Calculated properties

| Crystal | System | Functional | Remark | Interatomic distance d_N–Si from the defect N, averaged over 3 adjacent Si atoms [Å] | Total spin magnetic moment [μ_B] |
|---|---|---|---|---|---|
| diamond cubic elemental silicon | nitrogen-germanium pair (N_{Si}–Ge_{Si}), charge +1, C3v symmetry | DFT-r2SCAN | may depend on the cell's size and k-points | 1.961 | 0 |